LaFCl2 (C2/c, #15) was studied in PBEsol, where its ⟨d⟩ from the La site to its 2 NNs equals 2.282 angstrom.